{"compound": "orthorhombic Ti-Co-Al compound TiCoAl₂", "space_group": "Cmcm, no. 63", "method": "r2SCAN meta-GGA", "reflectance (450 nm) [%]": 50, "reflectance (550 nm) [%]": 47, "reflectance (633 nm) [%]": 51, "reflectance (650 nm) [%]": 52}
{"compound": "CsCl-type AlSc", "method": "r2SCAN meta-GGA", "reflectance (450 nm) [%]": 55, "reflectance (550 nm) [%]": 61, "reflectance (633 nm) [%]": 62, "reflectance (650 nm) [%]": 62}
{"compound": "monoclinic Ni-Zn compound Ni₃Zn₇", "space_group": "C2/m, no. 12", "method": "r2SCAN meta-GGA", "reflectance (450 nm) [%]": 48, "reflectance (550 nm) [%]": 43, "reflectance (633 nm) [%]": 46, "reflectance (650 nm) [%]": 49}
{"compound": "tetragonal Cu-Ag-Zn compound CuAgZn₂", "space_group": "I4̄m2, no. 119", "method": "r2SCAN meta-GGA", "reflectance (450 nm) [%]": 61, "reflectance (550 nm) [%]": 72, "reflectance (633 nm) [%]": 74, "reflectance (650 nm) [%]": 75}